Computed values

When [Pt(CH3N5)(OH)4(H2O)] in water (octahedral, singlet, ligand bound by 1 ring N, protonated at ring N; ligand, in any protonation state: 5-aminotetrazolate) is calculated with B3LYP-D4/C-PCM with no outer waters, the O-H bond length of the most positive H is 0.975 Å, the zero-point energy is 381.2 kJ/mol and the coordination number of Pt is 6.
When a substrate-free ZrO2 film with a thickness of 8 cation layers, cut parallel to the (011) plane of the polar Pca21 crystal (polar axis along c, 3 O per surface replaced by 2 F each, per 38 Å² cell) is calculated with r2SCAN+rVV10 (remark: not checked against measurements; includes the effect of the field from its faces' net charge), the excess energy per surface area (mean of both faces, relative to the crystal and free HF and H2O at 0 K) is -0.821 J/m² and the energy relative to the bulk monoclinic (P21/c) phase and free HF and H2O at 0 K is -207.6 meV per cation.
When the reaction Hf(CH3)(NH2)Cp2* → Hf(NH2)Cp2* + CH3* on Hf/N-terminated HfN(100) is calculated with r2SCAN+rVV10//rev-vdW-DF2 (remark: the same calculation in rev-vdW-DF2 missed its lab check), the activation barrier from the adsorbed reactant is 0.59 eV.
We ran optB88-vdW//rev-vdW-DF2 on the reaction HCOOH* → HCOO* + H* on Ir(211) precovered with 1.8 CH2CHCH2 per nm² (1.09 nm² cell) (remark: the same calculation in rev-vdW-DF2 missed its lab check on clean surfaces' barriers; the barrier may be too low, as DFT didn't follow the whole path; any barrier to entering the layer is left out) and found that its energy of the transition state relative to the gas-phase reactant is -0.86 eV.
When a Zn atom (bonded to 4 O at 1.93 to 2.01 Å) in indium zinc oxide (amorphous, 1 In per 5 Zn) (quenched sample no. 3, free of defects) is calculated with LAK on r2SCAN geometries (remark: such values missed their lab check; a learned potential made the glass), the quadrupole coupling C_Q of ⁶⁷Zn is 21.0 MHz.
We ran PBEsol on monoclinic Hf0.5Zr0.5O2, space group P21/c (ε_xx = ε_yy = -2% referred to the polar phase's (101) plane, this phase's own lowest-energy orientation, one SQS realization, Hf16Zr16O64) (remark: not checked against measurements; the monoclinic phase is strongly distorted) and found that its energy relative to the polar Pca21 film is 21.5 meV per formula unit.
We ran rev-vdW-DF2 on the band of the symmetric C-H stretch of CH3 bonded to Ga (mixed with the symmetric C-H stretch of CH3 bonded to Si; 2 modes per cell) at the reacting site after the step Ga(CH3)3(g) → Ga(CH3)2* + CH3* (at two bonded surface atoms (bare Si and bare Si)) on H-terminated Si(110) (apart from the reaction site) (cell area 1.3 nm²) (remark: the product may have lower forms) and found that its harmonic wavenumber (intensity-weighted mean) is 2937 cm-1.
When Pt at the coincidence interface of Cu(111) with Ti-terminated TiN(111) (most stable site, one solute atom per 0.66 nm², matched at 4:3 surface cells, rotated by 30°, TiN strained by -2.4% and -2.4%) is calculated with r²SCAN (remark: an idealized interface, with no sites tried inside the TiN), the shortest Pt-Ti distance from the solute is 2.45 Å, the shortest Pt-Cu distance from the solute is 2.48 Å, the Hirshfeld magnetic moment of the Pt solute is 0.00 μB and the Voronoi volume of the Pt solute is 13.1 Å³.
When SiHI2 adsorbed on Si-terminated Mo3Si(110) precovered with 14.8 F per nm² (1.35 nm² cell) is calculated with optB88-vdW//rev-vdW-DF2 (remark: the same calculation in rev-vdW-DF2 missed its lab check on clean surfaces; the surface itself rearranges; the layer rearranges into a higher form than its reference, and a lower one may exist; an adsorbed state may be short-lived; the layer has a lower arrangement that the search missed; may include a further rebuilding of the surface), the change in adsorption energy from the clean surface (positive if weaker) is 1.64 eV.
When a Zn atom (bonded to 4 O; to 5 O without the defect; 3.56 Å from the defect) at an O vacancy holding one H (charge -1; as H on metal; the missing O was bonded to 3 Ga; nearest metals Ga at 1.8 Å, Ga at 1.8 Å, Ga at 1.9 Å, Zn at 3.6 Å and Ga at 3.6 Å) in amorphous Ga-Zn oxide (Ga:Zn = 5:1) is calculated with LAK on r2SCAN geometries (remark: such values missed their lab check; a learned potential made the glass; metals trap two of the electrons; the sign means little, as η is near 1), the quadrupole coupling C_Q of ⁶⁷Zn is -22.6 MHz.
When AlHF* → AlF* + H* on the Al-terminated D0₂₃ ZrAl3(110) surface is calculated with harmonic transition-state theory on r2SCAN+rVV10//rev-vdW-DF2 (remark: the same calculation in rev-vdW-DF2 missed its lab check on barriers), the log10 of the forward rate constant in s⁻¹ (200 °C) is 9.7, the log10 of the forward rate constant in s⁻¹ (300 °C) is 10.5, the log10 of the forward rate constant in s⁻¹ (400 °C) is 11.0 and the log10 of the backward rate constant in s⁻¹ (300 °C, per site at unit coverages) is 11.1.
When a 3-atom Al cluster on bare TaC(100) (unreacted with the surface) is calculated with RPBE (remark: the same calculation in r2SCAN+rVV10 missed its lab check), the energy of the heaped or upright form less the flat-lying form is 0.83 eV.